DFT results

Q: What does r²SCAN+rVV10 give for Mo3Se4Te2 [Cm]?
A: The K0 is 45 GPa.

Q: What does HSE06 give for CuCNSe [Cmc21]?
A: The volume is 20.5 Å^3/atom.

Q: What does HSE06 give for the I(S) defect (site 2 of 2) in K2CdSnS4 [C2] (x_I = 25%)?
A: The a-axis lattice constant is 9.467 Å, the lattice constant b is 9.325 Å, the unit cell dimension c is 7.229 Å, the average bond length at the dopant site (2 nearest neighbors) is 3.221 Å and the volumetric strain based on volume per atom is 10.66 %.

Q: What does LDA give for MgCdZn2O4 [Cmmm]?
A: The theoretical widest band gap in the vicinity of the Fermi level is 0.890 eV and the theoretical E_LUMO − E_HOMO is 0.890 eV.

Q: What does PBEsol give for the (100) face of Ru2O5 [C2/m] (t_film = 7.7 Å)?
A: The work function is 5.51 eV.

Q: What does EV93 give for the Fe(Mn) defect in Na2MnTeO6 [R3] (substituted fraction x = 1/4)?
A: The total magnetic moment per cell is 10.99 Bohr magnetons and the highest spin magnetic moment among all atomic sites is 2.776 Bohr magnetons.

Q: What does mBEEF give for the C(i)^0 defect in Ti4ZnN2 [Cmcm] (supercell of 42 atoms)?
A: The density of states N(E) averaged over approximately EF ± 0.4 eV is 0.425 states/eV per atom.

Q: What does BEEF-vdW give for the Lu(V) defect (site 3 of 3) in pentavanadium octasulfide [C2/m] (substituted fraction x = 1/10)?
A: The density of states N(E) averaged over approximately EF ± 0.4 eV is 0.624 states/eV per atom, the spin polarization ratio near the Fermi energy is 63.69 %, the total magnetic moment per cell is 15.51 Bohr magnetons and the highest spin magnetic moment among all atomic sites is 1.950 Bohr magnetons.

Q: What does r²SCAN+rVV10 give for Sc2In10CN11 [P1]?
A: The theoretical widest band gap in the vicinity of the Fermi level is 0.729 eV and the theoretical E_LUMO − E_HOMO is 0.729 eV.

Task: estimate the r2SCAN result for TaPt5 [C2/m].
Answer: volume 15.5 Å^3/atom

Task: estimate the r2SCAN result for the (100) face of Mg2IrZn2 [C2/c] (t_film = 9.1 Å).
Answer: density of states N(E) averaged over approximately EF ± 0.2 eV 0.399 states/eV per atom

Q: What does r2SCAN give for the Br(Se) defect (site 2 of 4) in Mg3Cd3S2Se4 [Cm] (substituted fraction x = 1/12)?
A: The a-axis lattice constant is 15.64 Å, the lattice constant b is 4.243 Å, the unit cell dimension c is 10.06 Å, the average bond length at the dopant site (4 nearest neighbors) is 2.844 Å and the volumetric strain based on volume per atom is 1.854 %.